BaIr2O6 (space group P-31m), neutral O vacancy, 27-atom cell, from the pure elements by DFT (PBEsol) => defect formation enthalpy ΔHf 2.85 eV